Computed values

Crystal, Symmetry, Method, Result, measured
WCl6, R-3, r²SCAN+D4, density 3.62 g/cm³; energy above competing phases -138 meV/atom, density 3.5 g/cm³ (298 K)
Fe3O10V3, #2, r²SCAN+U, density 4.84 g/cm³; energy above competing phases 18 meV/atom, -
U3ON2, C2/m, r2SCAN meta-GGA, density 14.31 g/cm³; cohesive energy 6.69 eV/atom; states at Fermi level 0.73 per eV per atom, -
Ca3Fe2O5Br2, I4mm, r²SCAN+rVV10, density 3.96 g/cm³; energy above competing phases 99 meV/atom; cohesive energy 5.14 eV/atom, -
Rb2CoI4, P21/m, r²SCAN+rVV10, density 4.20 g/cm³; energy above competing phases -36 meV/atom; cohesive energy 2.90 eV/atom, "density 4.02 g/cm³ (Sr2GeS4 type, single crystal, measured density)"
Ba2InS3Cl, Amm2, r²SCAN+rVV10, density 4.19 g/cm³; cohesive energy 4.51 eV/atom, -
CrO6RuSr2, #164, r2SCAN meta-GGA, density 5.84 g/cm³; energy above competing phases 16 meV/atom; cohesive energy 5.45 eV/atom, -
AuCs5P2, #166, r²SCAN+rVV10, density 5.21 g/cm³; energy above competing phases -24 meV/atom; cohesive energy 2.34 eV/atom, -
AgRb2Se4V, #70, r²SCAN+rVV10, density 4.43 g/cm³; energy above competing phases 25 meV/atom; cohesive energy 3.56 eV/atom, -
C2Ca-II, #15, r2SCAN meta-GGA, density 2.21 g/cm³; energy above competing phases 90 meV/atom; cohesive energy 5.91 eV/atom, "density 2.17 g/cm³ (II, X-ray density)"
CoK8La, #164, r2SCAN meta-GGA, density 1.41 g/cm³; energy above competing phases 59 meV/atom; cohesive energy 1.50 eV/atom; states at Fermi level 0.72 per eV per atom, -
As4CdSi2Zn, #121, DFT (PBE), density 4.72 g/cm³; energy above competing phases 75 meV/atom; cohesive energy 2.94 eV/atom; states at Fermi level 0.04 per eV per atom, -